First-principles data

compound  case  theory  remark  result
added Y atom in a-Mo₂C  largest interstitial voids as initial sites, relaxed, arithmetic mean over sites  PBEsol on r2SCAN geometries  the same calculation in r2SCAN missed its lab check; a learned potential made the glass; single hops understate the barrier to diffusion  lowest single-hop migration barrier 4.55 eV; E_sol at the TS of the minimum-barrier hop (vs. bulk Y) 5.40 eV
added Be atom in a-W₃₆Si₁₄N₅₀  largest interstitial voids as initial sites, relaxed, arithmetic mean over sites  RPBE on r2SCAN geometries  the same calculation in r2SCAN missed its lab check; a learned potential made the glass; single hops understate the barrier to diffusion  lowest single-hop migration barrier 0.81 eV; E_sol at the TS of the minimum-barrier hop (vs. bulk Be) 0.15 eV